DFT results

1. monoclinic intermetallic Pd₄Au₃Sn₂ [No. 12]: r²SCAN+SOC (remark: doubtful: it includes the strain energy of another functional's geometry) formation enthalpy -0.3 eV per atom
2. Pd2B [Pnnm]: hybrid DFT (HSE06) (remark: doubtful: it includes the strain energy of another functional's geometry) formation enthalpy -0.4 eV per atom